First-principles data

Within DD-r2SCAN, O on the N site complexed with a H interstitial in 2H-AlN (net spin 0 μB at charge +2 and 1 μB at charge +1, in a metastable form at charge +2) (remark: one charge is never the lowest (negative U); the pair isn't bound at some charges; one vibration describes it poorly; from an extrapolated curve; such values missed their lab check) is found to have a Huang Rhys factor (charge +1, from the geometry of charge +2) of 40.
Interstitial N in HfZrO4 in Pc (net spin 0 μB at charge +5 and 1 μB at charge +4, in a metastable form at charge +4) was studied in DD-r2SCAN (remark: one charge is never the lowest (negative U); an unsure charge correction; one vibration describes it poorly; a lower structure may be missing; such values missed their lab check), where its Huang Rhys factor (charge +5, from the geometry of charge +4) equals 28, its effective phonon energy (charge +5, along the +5/+4 configuration coordinate) equals 57 meV, its Huang Rhys factor (charge +4, from the geometry of charge +5) equals 110 and its effective phonon energy (charge +4, along the +5/+4 configuration coordinate) equals 38 meV.
Within r²SCAN, Mg on the Si site complexed with a F interstitial in 4H-SiC in P6₃mc, no. 186 (on the quasi-cubic site of Si, net spin 1 μB at charge 0 and 0 μB at charge -1) (remark: one vibration describes it poorly; such values missed their lab check) is found to have a Huang Rhys factor (charge 0, from the geometry of charge -1) of 9.0, an effective phonon energy (charge 0, along the 0/-1 configuration coordinate) of 28 meV, a Huang Rhys factor (charge -1, from the geometry of charge 0) of 14, an effective phonon energy (charge -1, along the 0/-1 configuration coordinate) of 25 meV, an emission width at 0 K (electron capture at charge 0) of 0.29 eV and an emission width at 0 K (hole capture at charge -1) of 0.25 eV.
Within DD-r2SCAN, Na on the Ga site in monoclinic Ga₂O₃ (on the Ga site with 6 O neighbours at a mean 2.00 Å, net spin 0 μB at charge 0 and 1 μB at charge -1) (remark: a lower electronic state was found; one vibration describes it poorly; from an extrapolated curve; such values missed their lab check) is found to have a Huang Rhys factor (charge -1, from the geometry of charge 0) of 120.
Within DD-r2SCAN, F on O's site next to interstitial H in alpha-quartz SiO2 in P3221 (net spin 1 μB at charge -1 and 0 μB at charge -2) (remark: it has rearranged away from the named sites; one charge is never the lowest (negative U); the pair isn't bound at some charges; one vibration describes it poorly; such values missed their lab check) is found to have a Huang Rhys factor (charge -1, from the geometry of charge -2) of 49, an effective phonon energy (charge -1, along the -1/-2 configuration coordinate) of 34 meV, a Huang Rhys factor (charge -2, from the geometry of charge -1) of 54, an effective phonon energy (charge -2, along the -1/-2 configuration coordinate) of 37 meV and an emission width at 0 K (hole capture at charge -2) of 0.67 eV.
Within DD-r2SCAN, Tc on the Si site in β-Si₃N₄ (net spin 2 μB at charge -3 and 3 μB at charge -4, in a metastable form at charge -3) (remark: one charge is never the lowest (negative U); an unsure charge correction; one vibration describes it poorly; such values missed their lab check) is found to have a Huang Rhys factor (charge -3, from the geometry of charge -4) of 23, an effective phonon energy (charge -3, along the -3/-4 configuration coordinate) of 54 meV, a Huang Rhys factor (charge -4, from the geometry of charge -3) of 20, an effective phonon energy (charge -4, along the -3/-4 configuration coordinate) of 59 meV, an emission width at 0 K (electron capture at charge -3) of 0.44 eV and an emission width at 0 K (hole capture at charge -4) of 0.46 eV.
Within HSE06, an O vacancy defect complexed with a H interstitial in baddeleyite-type HfO₂ (on the O site with 3 Hf neighbours at a mean 2.08 Å, net spin 1 μB at charge 0 and 0 μB at charge -1, in a metastable form at charge -1) (remark: one charge is never the lowest (negative U); one vibration describes it poorly; such values missed their lab check) is found to have a Huang Rhys factor (charge 0, from the geometry of charge -1) of 37, an effective phonon energy (charge 0, along the 0/-1 configuration coordinate) of 42 meV, a Huang Rhys factor (charge -1, from the geometry of charge 0) of 20 and an effective phonon energy (charge -1, along the 0/-1 configuration coordinate) of 38 meV.
Within DD-r2SCAN, Ta on Al's site in α-Al2O3 in R-3c (net spin 3 μB at charge -1 and 2 μB at charge -2) (remark: one vibration describes it poorly; such values missed their lab check) is found to have a Huang Rhys factor (charge -1, from the geometry of charge -2) of 50, an effective phonon energy (charge -1, along the -1/-2 configuration coordinate) of 45 meV, an effective phonon energy (charge -2, along the -1/-2 configuration coordinate) of 51 meV and an emission width at 0 K (hole capture at charge -2) of 0.60 eV.
C on the O site in hexagonal La₂O₃ (net spin 0 μB at charge +6 and 1 μB at charge +5, in a metastable form at charge +5) was studied in HSE06 (remark: it has rearranged away from the named sites; one charge is never the lowest (negative U); an unsure charge correction; one vibration describes it poorly; such values missed their lab check), where its Huang Rhys factor (charge +6, from the geometry of charge +5) equals 53, its effective phonon energy (charge +6, along the +6/+5 configuration coordinate) equals 17 meV, its Huang Rhys factor (charge +5, from the geometry of charge +6) equals 52, its effective phonon energy (charge +5, along the +6/+5 configuration coordinate) equals 18 meV and its emission width at 0 K (electron capture at charge +6) equals 0.38 eV.